r2SCAN meta-GGA predicts that Nb5Se4 (I4/m) has a net magnetic moment μ of 0.00 Bohr magnetons per atom.
r²SCAN+rVV10 predicts that Y2PbTe (I41/amd) has a net magnetic moment μ of 0.00 Bohr magnetons per atom.